Calculated properties

compound, symmetry, functional, me* [m₀]
Be2InF7, "P21, No. 4", r2SCAN+rVV10, 0.80